r²SCAN predicts that Ba3La2Sb4 (P21/m) has a formation energy of -1.40 eV per atom.
r2SCAN+rVV10 gives Ge5OSe4 (Pnma) a theoretical band gap of 0.97 eV.
r²SCAN predicts that the (100) surface of CoH (Fm-3m) has a surface energy of 1.23 J/m².
r2SCAN+rVV10 gives Ga5As4P (I-4m2) a density of 5.13 g/cm³, an energy above competing phases of 5 meV/atom and a cohesive energy of 3.55 eV/atom.
r²SCAN gives V12Cu12Si11 (C2/c) (no spin) a formation energy of -0.33 eV per atom.
r²SCAN gives Fe17Mg6NO31Zn (P1) a density of 4.66 g/cm³, an energy above competing phases of 57 meV/atom and a cohesive energy of 5.16 eV/atom.
r²SCAN gives a (0001)-oriented B4Cd2Zr3 surface (R3m) a work function of 4.39 eV.
r²SCAN predicts that Au3BaGaS4 (Pnna) has a theoretical band gap of 2.15 eV.
r2SCAN+rVV10 gives O7Ta2Ti (Pnna) (no spin) a formation energy of -3.17 eV per atom.
r2SCAN+rVV10 gives GaMo3Se3 (P-3) a shear modulus of 27 GPa and a Young's modulus of 67 GPa.
r2SCAN+rVV10 gives Mn2Te5Y2 (P-4m2) a formation energy of -1.15 eV per atom.
DD-r2SCANH with spin-orbit coupling gives NaNbO3 (I4/m) an excess of the least direct gap over the band gap by DD-r2SCANH of 0.03 eV.
HSE predicts that CuHfMoS4 (Imma) has a volume of 19.4 Å³ per atom.
r²SCAN gives a (110)-oriented AsNiSc surface (F-43m) (no spin) a surface energy of 1.69 J/m².
r2SCAN+rVV10 predicts that Al3BiTe6 (C2) has a density of 5.11 g/cm³, an energy above competing phases of 85 meV/atom and a cohesive energy of 3.26 eV/atom.
spin-polarised G0W0 from HSE06 gives InNa3O6SnV (C2) (start: HSE06) a margin from the conduction edge up to the lowest empty d level by G0W0 from HSE06 of 3.62 eV.
HSE gives LiMnRbTe2 (I-4m2) a theoretical band gap of 2.76 eV.
In experiments on BaS3Ti (P63cm), the band gap is 0.3 eV (hexagonal, approximate value). r2SCANh gives hexagonal BaS3Ti (P63cm) a theoretical band gap of 0.93 eV.
r²SCAN gives D019 Co3Pt a bulk modulus of 230 GPa.
r²SCAN predicts that CoN5Ti2W (Cmc21) has a magnetic moment of 0.00 μB per atom.
r²SCAN gives a (001)-oriented Al4Fe5Gd surface (Pmmm) a work function of 2.12 eV.
r2SCAN+rVV10 gives ordered In0.6Ga0.4Sb (I-4m2) a density of 5.65 g/cm³, an energy above competing phases of 15 meV/atom and a cohesive energy of 2.99 eV/atom.
r2SCAN+rVV10 predicts that O3SScTa (P-1) has a volume of 13.3 Å³ per atom.
r²SCAN gives F2Sr (P4/nmm) a theoretical band gap of 7.41 eV.